{"formula": "CoSi2", "sg": "Fm-3m, #225", "case": "point defect Zn_{Co}", "xc": "r2SCAN + defect scattering theory", "remark": "not checked against measurements", "residual resistivity increase per at.% of defects, dilute limit [μΩ cm per at.%]": 2.72}
{"formula": "TiSi2", "sg": "Cmcm", "case": "off-center O on Ti's site", "xc": "r2SCAN + defect scattering theory", "remark": "not checked against measurements", "Tr(Δρ0)/(3c) (c → 0) [μΩ cm per at.%]": 121, "a-axis residual resistivity per atomic percent in the dilute limit [μΩ cm per at.%]": 86.1, "b-axis residual resistivity per atomic percent in the dilute limit [μΩ cm per at.%]": 209, "dilute-limit defect resistivity per at.% for current along c [μΩ cm per at.%]": 69.0}